Computed values

According to HSE06 + Boltzmann transport with a constant mean free path, Ti6Ge5 (titanium germanide) in Ibam (r2SCAN-optimized geometry with lattice parameters c < a < b) (remark: the same calculation in r2SCAN missed its lab check; the mean Hall coefficient's sign depends on the scattering that is assumed; so anisotropic that a polycrystal's value can lie far from the mean) has an ordinary RH at 295 K (H ∥ a, low-field limit, negative if electron-like) of 1.51 ×10⁻¹⁰ m³/C, an ordinary RH at 295 K (H ∥ b, low-field limit, negative if electron-like) of 1.74 ×10⁻¹⁰ m³/C, an initial slope dρ_H/dB of the ordinary Hall resistivity at 295 K for B ∥ c (negative if electron-like) of -8.44 ×10⁻¹⁰ m³/C and a low-field ordinary Hall constant at 295 K, averaged over field directions (positive if hole-like) of -1.73 ×10⁻¹⁰ m³/C.

At the HSE06 + Boltzmann transport with a constant relaxation time level, Ti6Si2B in P-62m (geometry optimized at the r²SCAN level) (remark: the same calculation in r2SCAN missed its lab check on Hall coefficients for a constant mean free path; so anisotropic that a polycrystal's value can lie far from the mean) shows an ordinary RH at 295 K (H ∥ a, low-field limit, negative if electron-like) of 1.68 ×10⁻¹⁰ m³/C, an initial slope dρ_H/dB of the ordinary Hall resistivity at 295 K for B ∥ c (negative if electron-like) of 11.0 ×10⁻¹⁰ m³/C and a low-field ordinary Hall constant at 295 K, averaged over field directions (positive if hole-like) of 4.80 ×10⁻¹⁰ m³/C.

At the r2SCAN with spin–orbit coupling + Boltzmann transport with a constant relaxation time level, intermetallic LaCu2 in P6/mmm (geometry optimized at the r²SCAN level) (remark: the same calculation in r2SCAN missed its lab check on Hall coefficients for a constant mean free path; the mean Hall coefficient's sign depends on the scattering that is assumed) shows an ordinary RH at 295 K (H ∥ a, low-field limit, negative if electron-like) of -0.869 ×10⁻¹⁰ m³/C, an initial slope dρ_H/dB of the ordinary Hall resistivity at 295 K for B ∥ c (negative if electron-like) of -1.19 ×10⁻¹⁰ m³/C and a low-field ordinary Hall constant at 295 K, averaged over field directions (positive if hole-like) of -0.977 ×10⁻¹⁰ m³/C.

According to r2SCAN with spin–orbit coupling + Boltzmann transport with a constant mean free path, Zr2NiAs2 (zirconium nickel arsenide) in P6_3/mmc (geometry optimized at the r²SCAN level) (remark: the same calculation in r2SCAN missed its lab check) has an ordinary RH at 295 K (H ∥ a, low-field limit, negative if electron-like) of -26.8 ×10⁻¹⁰ m³/C, an initial slope dρ_H/dB of the ordinary Hall resistivity at 295 K for B ∥ c (negative if electron-like) of -29.5 ×10⁻¹⁰ m³/C and a low-field ordinary Hall constant at 295 K, averaged over field directions (positive if hole-like) of -27.7 ×10⁻¹⁰ m³/C.

According to HSE06 + Boltzmann transport with a constant relaxation time, LaRhSi (lanthanum rhodium silicide) in P2_13 (geometry optimized at the r²SCAN level) (remark: the same calculation in r2SCAN missed its lab check on Hall coefficients for a constant mean free path) has a weak-field ordinary Hall coefficient at 295 K of 10.3 ×10⁻¹⁰ m³/C.

At the PBEsol + Boltzmann transport with a constant mean free path level, LuNi in Pnma (r2SCAN structure, axes b < c < a) (remark: the same calculation in r2SCAN missed its lab check; a component's sign depends on the scattering that is assumed; so anisotropic that a polycrystal's value can lie far from the mean) shows an ordinary RH at 295 K (H ∥ a, low-field limit, negative if electron-like) of -0.324 ×10⁻¹⁰ m³/C, an ordinary RH at 295 K (H ∥ b, low-field limit, negative if electron-like) of 0.280 ×10⁻¹⁰ m³/C, an initial slope dρ_H/dB of the ordinary Hall resistivity at 295 K for B ∥ c (negative if electron-like) of 1.38 ×10⁻¹⁰ m³/C and a low-field ordinary Hall constant at 295 K, averaged over field directions (positive if hole-like) of 0.444 ×10⁻¹⁰ m³/C.

According to HSE06 + Boltzmann transport with a constant mean free path, purple plague (AuAl2) in Fm-3m (geometry optimized at the r²SCAN level) (remark: the same calculation in r2SCAN missed its lab check) has a weak-field ordinary Hall coefficient at 295 K of 1.94 ×10⁻¹⁰ m³/C.

According to HSE06 + Boltzmann transport with a constant relaxation time, ZrTiAs (zirconium titanium arsenide) in I4/mmm (geometry optimized at the r²SCAN level) (remark: the same calculation in r2SCAN missed its lab check on Hall coefficients for a constant mean free path; so anisotropic that a polycrystal's value can lie far from the mean) has an ordinary RH at 295 K (H ∥ a, low-field limit, negative if electron-like) of 15.0 ×10⁻¹⁰ m³/C, an initial slope dρ_H/dB of the ordinary Hall resistivity at 295 K for B ∥ c (negative if electron-like) of 0.867 ×10⁻¹⁰ m³/C and a low-field ordinary Hall constant at 295 K, averaged over field directions (positive if hole-like) of 10.3 ×10⁻¹⁰ m³/C.

According to r2SCAN with spin–orbit coupling + Boltzmann transport with a constant relaxation time, Zr5Sn3Si in P63/mcm (r2SCAN structure) (remark: the same calculation in r2SCAN missed its lab check on Hall coefficients for a constant mean free path; so anisotropic that a polycrystal's value can lie far from the mean) has an ordinary RH at 295 K (H ∥ a, low-field limit, negative if electron-like) of -2.48 ×10⁻¹⁰ m³/C, an initial slope dρ_H/dB of the ordinary Hall resistivity at 295 K for B ∥ c (negative if electron-like) of -1.31 ×10⁻¹⁰ m³/C and a low-field ordinary Hall constant at 295 K, averaged over field directions (positive if hole-like) of -2.09 ×10⁻¹⁰ m³/C.

At the r2SCAN + Boltzmann transport with a constant relaxation time level, TaNi2Te3 (tantalum nickel telluride) in P2_1/m (geometry optimized at the r²SCAN level, axis convention b < a < c) (remark: this method missed its lab check on Hall coefficients for a constant mean free path; without dispersion, so weakly bound layers or chains may lie too far apart; the mean Hall coefficient's sign depends on the scattering that is assumed; so anisotropic that a polycrystal's value can lie far from the mean; numerically unsure, as it hardly conducts in one direction) shows a low-field ordinary Hall constant at 295 K, averaged over field directions (positive if hole-like) of -4.07 ×10⁻¹⁰ m³/C.

At the HSE06 + Boltzmann transport with a constant mean free path level, intermetallic CaPdPb in Pnma (geometry optimized at the r²SCAN level, axis convention b < a < c) (remark: the same calculation in r2SCAN missed its lab check) shows an ordinary RH at 295 K (H ∥ a, low-field limit, negative if electron-like) of 0.201 ×10⁻¹⁰ m³/C, an ordinary RH at 295 K (H ∥ b, low-field limit, negative if electron-like) of -3.17 ×10⁻¹⁰ m³/C, an initial slope dρ_H/dB of the ordinary Hall resistivity at 295 K for B ∥ c (negative if electron-like) of -4.34 ×10⁻¹⁰ m³/C and a low-field ordinary Hall constant at 295 K, averaged over field directions (positive if hole-like) of -2.44 ×10⁻¹⁰ m³/C.

At the r2SCAN with spin–orbit coupling + Boltzmann transport with a constant mean free path level, intermetallic Sc2Pd in Fd-3m (geometry optimized at the r²SCAN level) (remark: the same calculation in r2SCAN missed its lab check; it has a gap, or nearly one, in some functional, so may be no metal) shows a weak-field ordinary Hall coefficient at 295 K of 8.92 ×10⁻¹⁰ m³/C.

According to r2SCAN with spin–orbit coupling + Boltzmann transport with a constant mean free path, Nb2CP in P6_3/mmc (geometry optimized at the r²SCAN level) (remark: the same calculation in r2SCAN missed its lab check) has an ordinary RH at 295 K (H ∥ a, low-field limit, negative if electron-like) of -1.31 ×10⁻¹⁰ m³/C, an initial slope dρ_H/dB of the ordinary Hall resistivity at 295 K for B ∥ c (negative if electron-like) of -1.11 ×10⁻¹⁰ m³/C and a low-field ordinary Hall constant at 295 K, averaged over field directions (positive if hole-like) of -1.24 ×10⁻¹⁰ m³/C.

According to LAK + Boltzmann transport with a constant relaxation time, ZrSi2-type LuGe2 (r2SCAN-optimized geometry with lattice parameters c < a < b) (remark: the same calculation in r2SCAN missed its lab check on Hall coefficients for a constant mean free path; so anisotropic that a polycrystal's value can lie far from the mean) has an ordinary RH at 295 K (H ∥ a, low-field limit, negative if electron-like) of 1.16 ×10⁻¹⁰ m³/C, an ordinary RH at 295 K (H ∥ b, low-field limit, negative if electron-like) of 0.059 ×10⁻¹⁰ m³/C, an initial slope dρ_H/dB of the ordinary Hall resistivity at 295 K for B ∥ c (negative if electron-like) of 2.91 ×10⁻¹⁰ m³/C and a low-field ordinary Hall constant at 295 K, averaged over field directions (positive if hole-like) of 1.37 ×10⁻¹⁰ m³/C.

According to HSE06 + Boltzmann transport with a constant relaxation time, Ba2NiSi3 (barium nickel silicide) in P-62m (geometry optimized at the r²SCAN level) (remark: the same calculation in r2SCAN missed its lab check on Hall coefficients for a constant mean free path; the mean Hall coefficient's sign depends on the scattering that is assumed; so anisotropic that a polycrystal's value can lie far from the mean) has an ordinary RH at 295 K (H ∥ a, low-field limit, negative if electron-like) of 4.27 ×10⁻¹⁰ m³/C, an initial slope dρ_H/dB of the ordinary Hall resistivity at 295 K for B ∥ c (negative if electron-like) of 22.5 ×10⁻¹⁰ m³/C and a low-field ordinary Hall constant at 295 K, averaged over field directions (positive if hole-like) of 10.4 ×10⁻¹⁰ m³/C.

At the r2SCAN + Boltzmann transport with a constant relaxation time level, Ca2MgPt2 in Immm (r2SCAN structure, axes a < b < c) (remark: this method missed its lab check on Hall coefficients for a constant mean free path; a component's sign depends on the scattering that is assumed) shows an ordinary RH at 295 K (H ∥ a, low-field limit, negative if electron-like) of -0.225 ×10⁻¹⁰ m³/C, an ordinary RH at 295 K (H ∥ b, low-field limit, negative if electron-like) of -1.29 ×10⁻¹⁰ m³/C, an initial slope dρ_H/dB of the ordinary Hall resistivity at 295 K for B ∥ c (negative if electron-like) of 0.113 ×10⁻¹⁰ m³/C and a low-field ordinary Hall constant at 295 K, averaged over field directions (positive if hole-like) of -0.467 ×10⁻¹⁰ m³/C.